Calculated properties

Calculations on neutral v_N in Mg2ZrN2 in P-3m1, trigonal with r²SCAN+rVV10 yield a change of the net moment by a vacancy of 0.00 μB.
Calculations on neutral v_N in ScTi5N3 in C2/m, monoclinic with r²SCAN yield a change of the net moment by a vacancy of 0.00 μB.
With r²SCAN, we obtain for neutral v_Mg in Mg9PtSi10P20 in I-4, tetragonal a change of the net moment by a vacancy of 0.01 μB.
Calculations on neutral v_Bi in Pb3Bi2S6 in R-3m, rhombohedral with r²SCAN+rVV10 yield a change of the net moment by a vacancy of 1 μB.
Calculations on neutral v_Te in As2Te2Se in R-3m, rhombohedral with r²SCAN+rVV10 yield a change of the net moment by a vacancy of 0.00 μB.
With r²SCAN, we obtain for neutral v_Ag in ordered Ba4AgAsSe1.5S0.5 in P-4m2, tetragonal a change of the net moment by a vacancy of 1 μB.
With r²SCAN, we obtain for a neutral O vacancy in KAlO(TeO3) in Cmc21 a change of the net moment by a vacancy of 0.00 μB.
With r²SCAN, we obtain for neutral v_Cu in KCuSe2 in P4/mbm, tetragonal a change of the net moment by a vacancy of 0.00 μB.